Computed values

We ran r²SCAN on H at the Σ3 (112) coherent twin (symmetric tilt about [1$\bar{1}$0]) in bcc Mo (1.37 solute atoms per nm²) (remark: this method missed its lab check) and found that its segregation energy at the most favorable segregation site, referenced to the lowest-energy bulk Mo site (negative means segregation is favorable) is -0.56 eV.